Crystal & Space group & System & Functional & Remark & Highest zone-center phonon [cm-1] \\
\hline
HfRh3 & Pm-3m & - & PBEsol & without LO-TO splitting & 210 \\
FeSi-type RuGe & - & +1.5% biaxial strain in (001), no Poisson relaxation & PBEsol & without LO-TO splitting & 291 \\